DFT results

## RuIr (R3̄m, rhombohedral), Ag_Ru defect, site fraction 1/16
GGA-PBEsol results
lattice parameter a: 2.687 Å
c: 13.21 Å
mean distance between the dopant and its 12 nearest neighbours: 2.737 Å
change in cell volume per atom: 0.641 %

## SnSeS (Imma), (110) surface, 13.5 Å film
GGA-PBE results
IP: 5.83 eV

## hexagonal La₂O₃ (P3̄m1, trigonal)
HSE results
theoretical smallest direct gap: 5.405 eV
lab value: La2O3 (C-form, Ia-3): optical gap = 5.6 eV (film, onset of strong absorption, UV absorption edge)

## rock-salt MgO, Sb_Mg defect, site fraction 1/16
GGA-PBEsol results
net spin magnetisation per cell: 0.968 Bohr magnetons
maximum spin magnetic moment on a single atom: 0.191 Bohr magnetons